DFT results

θ-aluminium oxide (space group C2/m, no. 12), complex of a substitutional F impurity at the O site and a substitutional F impurity at the O site (FO–FO), charge +1, spin 1/2, on the O site with 3 Al at a mean 1.83 Å and the O site with 3 Al at a mean 1.79 Å, about C1 symmetry / r2SCAN on HSE06 geometries (remark: this charge is never the stable one) / net spin on all the Al atoms 0.60 electrons / net spin on all the F atoms 0.17 electrons / net spin on all the O atoms 0.23 electrons